Computed values

[r2SCAN] elpasolite Cs₂NaInF₆(100) surface: γ_surf = 0.41 J/m^2
[r2SCAN+D4] ScTe5 [Cmcm], (010) surface: γ_surf = 0.12 J/m^2
[r2SCAN] Nb₄CrSi₃(101) surface [I4/mcm, #140]: γ_surf = 2.33 J/m^2
[r2SCAN] Sr₂Rh₅B₄(010) surface [Fmmm, #69]: γ_surf = 1.38 J/m^2
[r2SCAN] Hf₂CuSi₂(201) surface [P4/mbm, #127]: γ_surf = 1.72 J/m^2
[r2SCAN] YRh₂Si(10-13) surface [P6₃/mmc, #194]: γ_surf = 1.79 J/m^2
[r2SCAN] Y4Pd2InGe4 [C2/m], (10-1) surface: γ_surf = 1.40 J/m^2
[PBEsol] HfTiAl(10-13) surface [P6₃/mmc, #194]: γ_surf = 2.10 J/m^2
[r2SCAN] Sc₂BiSe(20-21) surface [P6₃/mmc, #194]: γ_surf = 0.83 J/m^2
[r2SCAN] Dy₂Tl(011) surface [Pmmn, #59]: γ_surf = 1.11 J/m^2
[r2SCAN] Li₃PrS₃(0001) surface [R-3, #148]: γ_surf = 0.38 J/m^2
[r2SCAN] Nb₃AuZn(100) surface [P2₁3, #198]: γ_surf = 2.18 J/m^2
[r2SCAN] La12Ni6Sb [Im-3], (211) surface, no spin: γ_surf = 0.82 J/m^2
[r2SCAN] Y₃InC(310) surface [Pm-3m, #221]: γ_surf = 1.52 J/m^2
[r2SCAN+rVV10] V₅GaC₂(012) surface [Immm, #71]: γ_surf = 3.04 J/m^2
[r2SCAN] Lu₂MgS₄(110) surface [Pnma, #62]: γ_surf = 0.82 J/m^2
[r2SCAN] MgHgSi2As4 [I-4], (102) surface: γ_surf = 0.66 J/m^2
[r2SCAN] Hf₅Al₃C(11-21) surface [P6₃/mcm, #193]: γ_surf = 2.14 J/m^2
[r2SCAN] Ra₂BaO₃(10-12) surface [P-3m1, #164]: γ_surf = 0.36 J/m^2
[PBEsol] CdBeS2 [Pna21], (120) surface: γ_surf = 0.50 J/m^2
[r2SCAN] MnFe₁₄Ga(001) surface [Cmmm, #65]: γ_surf = 2.11 J/m^2
[r2SCAN] Ca₃CdO₄(210) surface [Pm-3m, #221]: γ_surf = 1.24 J/m^2
[r2SCAN] SnGe3O8 [P3221], (10-11) surface: γ_surf = 0.96 J/m^2
[r2SCAN+rVV10] InBi(100) surface [Fm-3m, #225]: γ_surf = 0.46 J/m^2
[r2SCAN+D4] Ac2Ge2Te [R-3m], (01-15) surface: γ_surf = 0.74 J/m^2
[r2SCAN] AlTiN₂(10-14) surface [R-3m, #166]: γ_surf = 1.51 J/m^2
[r2SCAN+rVV10] Mn3FeGe2 [Amm2], (013) surface: γ_surf = 1.43 J/m^2
[r2SCAN+rVV10] Ca5Au4 [P21/c], (110) surface: γ_surf = 0.85 J/m^2
[r2SCAN+rVV10] C₂F₆(111) surface [C2/m, #12]: γ_surf = 0.11 J/m^2
[r2SCAN] KLaTiNbO₆(311) surface [F-43m, #216]: γ_surf = 1.32 J/m^2
[r2SCAN] Ho₂Ni₂Cd₃(131) surface [Cmmm, #65], nonmagnetic calculation: γ_surf = 1.04 J/m^2
[r2SCAN] SmPdGa(100) surface [Pnma, #62]: γ_surf = 1.31 J/m^2